Calculated properties

Formula  Space group  System  Theory  Remark  Result
Ni2Al3  P-3m1  Va_Ni  DFT (r2SCAN)  not checked against measurements  migration volume (in the basal plane) 3.3 Å³; Vineyard attempt frequency (in the basal plane) 19 THz; magnitude of the saddle's imaginary frequency (in the basal plane) 3.8 THz
SiF4 adsorbed on Si-terminated MnP-type RhSi(011) (axes b < a < c)  -  -  detailed balance with unit sticking on optB88-vdW//rev-vdW-DF2  the same calculation in rev-vdW-DF2 missed its lab check on binding energies  log10 of the desorption rate constant in s⁻¹ (200 °C) 11.9; log10 of the desorption rate constant in s⁻¹ (300 °C) 12.3; log10 of the desorption rate constant in s⁻¹ (400 °C) 12.6
rhodium aluminide (RhAl)  Pm-3m  V_Al–H complex, H next to 2 Rh and 1 Al  DFT (r2SCAN)  -  shortest H-Rh distance 1.76 Å; shortest H-Al distance 2.05 Å; distance of H from the nearest ideal Al site (a vacated one) 1.21 Å
Ti2AlN  P63/mmc  Mo migration by the vacancy mechanism, on Al's site, paired with a vacancy of Al  PBEsol on r2SCAN geometries  not checked against measurements  solute-vacancy binding energy (positive if they attract) 0.01 eV